First-principles data

- bare Ta(110), surface Ta atom (bonded to 10 Ta, and to Cl of the adsorbate; level with the adsorbate-free surface's top heavy atom; one of 6 alike) beside intact adsorbed HfCl4, coverage 0.81 per nm²: r2SCAN ΔSCF on r2SCAN+rVV10 geometries (remark: its lab check passed, but had no case like this; partly dissociated, with a bond stretched by over 18%) Ta 4f7/2 BE (vs. EF, one-point calibration to experiment) 22.11 eV, ΔBE(Ta 4f7/2) vs. the substrate peak 0.55 eV, Ta 4f7/2 CLS in the initial-state approximation, relative to the substrate peak 0.69 eV, screening component of the substrate-referenced tantalum 4f7/2 binding-energy shift -0.14 eV
- bare θ-TaN(0001), ending in Ta, surface Ta atom (bonded to 3 N, and to 2 Cl of the adsorbate; level with the adsorbate-free surface's top heavy atom) beside reacted MoO2Cl2 (split into ClMo (on Ta), 2 × O (on Ta) and Cl (on Ta)), coverage 1.12 per nm²: r2SCAN ΔSCF on r2SCAN+rVV10 geometries (remark: its lab check passed, but had no case like this; the surface is metastable, as it has a lower form; its calibration, in a metal, may not carry over; other products may be lower) Ta 4f7/2 BE (vs. EF, one-point calibration to experiment) 23.09 eV